Calculated properties

We ran PBEsol on BaKI2Br [P4/mmm, no. 123] and found that its CBM effective mass is 0.43 m0. We ran PBEsol on manganous sulfide [R-3m, no. 166] ((0001) biaxial strain, ε∥ = +3.6%, ε⊥ = 0) and found that its CBM effective mass is 0.86 m0. We ran PBE on La2SO6 [C2/c] (+1.6% biaxial strain in the (010) plane) and found that its CBM effective mass is 2.18 m0. We ran PBEsol on Hg2BaSi2S7 [Pc, no. 7] and found that its CBM effective mass is 0.42 m0. We ran rev-vdW-DF2 on ordered Sn0.75Ge0.25Se [Pm, no. 6] and found that its CBM effective mass is 0.20 m0. When ordered Mg2Sn0.5Si0.5O4 [F-43m, no. 216] ((001)-plane biaxial strain: +3%) is calculated with PBE+D3(BJ), the CBM effective mass is 0.31 m0. When ordered CsPbCl1.5Br1.5 [P-4m2, no. 115] is calculated with PBE, the CBM effective mass is 0.25 m0. We ran LDA on In2B3N5 [C2, no. 5] (remark: doubtful: it relaxed to a cell whose proportions differ from the given one's by over 8%) and found that its CBM effective mass is 0.54 m0. When InGa2AlO6 [R3] is calculated with r2SCAN, the CBM effective mass is 0.28 m0. When ordered AlP0.75As0.25 [R3m, no. 160] ([0001], [11-20] shear strain component = +3%) is calculated with r2SCAN, the CBM effective mass is 0.33 m0. When SnPbY2O6 [R-3, no. 148] is calculated with PBEsol (remark: doubtful), the CBM effective mass is 0.84 m0. When K3Br2I [I4/mmm, no. 139] is calculated with PBE, the CBM effective mass is 0.37 m0. We ran PBE on w-boron nitride (uniaxial [1-100] strain of -1.2%) and found that its CBM effective mass is 0.42 m0. When Ga3PAs2 [P3m1, no. 156] is calculated with mBJ, the CBM effective mass is 0.15 m0. When ordered Ge0.5Si0.5O2 [Cmmm, no. 65] (under uniaxial strain of +1.6% in the [100] direction, other dimensions fixed) is calculated with revPBE+D3(BJ), the CBM effective mass is 0.34 m0. We ran PBE on ordered AlP0.25As0.75 [Pmm2, no. 25] and found that its CBM effective mass is 0.31 m0.